DFT results

compound; symmetry; system; theory; result
Pb2SnS3(010) surface; P21/m, #11; 4.2 Å thick layer; PBE; CBM depth below vacuum 3.18 eV
cubic ZrN; -; neutral N monovacancy (V_N), cell size N_atoms = 54; PBEsol; mean density of states in a window of roughly ±0.4 eV centred on E_F 0.341 states/eV per atom